Simulation summary

With r2SCAN molecular dynamics, we obtain for the recoil ejection of SiBr from the surface of H/Si(100)-(2×1) (1 H per dimer atom, then H → Br at 0.8 nm⁻²) (whole SiBr group kicked along the outward surface normal, 3 Si–Si bonds to the surface, group's Si atom 2.08 Å below the topmost atom, 1.18 nm² cell, 0 K) (remark: not checked against measurements) an estimated kinetic energy remaining in the outward motion of Si once free of the surface, given a recoil of 19.06 eV of 0.25 eV.

Calculations on the recoil ejection of GaF from the surface of GaN(10-10), with one F on each top Ga and one H on each top N (kick along the outward normal to the group GaF as a whole, which has 3 Ga-N bonds to the surface and whose Ga lies 1.60 Å below the highest atom, 0.99 nm² cell at 0 K) with PBEsol on r2SCAN geometries (remark: not checked against measurements) yield an unrelaxed removal energy of neutral GaF (all atoms fixed) of 6.75 eV.

With r2SCAN+rVV10, we obtain for an O dangling bond (backed by one Si) with added H near the interface of amorphous SiO2 on monolayer MoS2 (2.4 angstroms inside the SiO2 (amorphous) from interface 2) (remark: one site in one model; shallow levels aren't counted; a lower structure may be missing) a lowest-energy charge state throughout the monolayer MoS2 gap of 0.00 e.

Calculations on the third transition state in the aqueous cleavage of the Ge-Ge bond of Ge(GeH3)(OH)2-GeH3 (a cluster model of germanium) by OH⁻ (6 further explicit waters, etchant at 1 mol/L, associative path; at this point: H transfer) with ωB97M-V/SMD//B3LYP-D4 yield a partial charge on the central Ge from IAO population analysis of 1.31 e and an intrinsic atomic orbital (IAO) charge of the departing germanium of -0.08 e.

Calculations on a P–F defect pair (P_Si–F_O) in sinoite (Si2N2O) (q = +1, S = 1/2, approximately C1 symmetry) with DD-PBE0 on HSE06 geometries yield a N↑ − N↓ summed over all F atoms of 0.00 electrons, a N↑ − N↓ summed over all N atoms of 0.38 electrons, a N↑ − N↓ summed over all O atoms of 0.06 electrons, a N↑ − N↓ summed over all P atoms of 0.54 electrons and a N↑ − N↓ summed over all Si atoms of 0.02 electrons.

With r2SCAN+rVV10, we obtain for the etch step (*N)3Si(NH2) + HCl(g) → (*N)3SiCl + NH3(g) (HCl replacing NH2) on amorphous Si3N4 with 4.3 NH2 and 4.3 NH per nm² (at the Si that starts bonded to N at 1.73, N at 1.73, N at 1.79 and N at 1.79 Å, whose 1.73 Å bond breaks, 1.16 nm² cell) (remark: not checked against measurements; a proton is already shared or passed in the adsorbed state; one patch of a glass that a learned potential made; one site of one small amorphous model; the surface is metastable, as it has a lower form) a binding energy of the reactant to the surface (negative if bound) of -1.37 eV.

With PW6B95-D3(BJ)//ωB97X-D3(BJ), we obtain for the pre-reactive complex for gas-phase ligand exchange between TaH2(CH3)Cl2 and BH3 to form TaH3Cl2 and BH2CH3 (spin multiplicity 1) (remark: not checked against measurements) an enthalpy change from the free reactants at 298 K of -169.9 kJ mol⁻¹.

With DFT (r2SCAN), we obtain for O-deficient site (V_O) with added N close to the a-HfO2/a-In2O3 interface (2.0 angstroms inside the HfO2 (amorphous) from interface 1) (remark: one site in one model; a lower state of another sort isn't counted; a lower structure may be missing; includes a wider rearrangement of the stack; not checked against measurements) an Eb(N) at constant q = +2 (vs. free N atom, Eb > 0 means bound) of 2.78 eV.